Formula, System, Theory, Remark, Isotropic ²⁷Al HFCC [MHz], Axial part b of the aluminum-27 hyperfine interaction (A∥ = A_iso + 2b) [MHz]
aluminum nitride (AlN), "pair made of a substitutional C impurity at the N site and a substitutional Zr impurity at the Al site, charge +1, spin 1/2, about C3v symmetry, nucleus: Al with 4 N at 1.89 Å, 4.26 Å from the atom with the most spin, mean of 6 alike", PBEsol on HSE06 geometries, the isotropic part lacks core polarization, 0.24, 0.69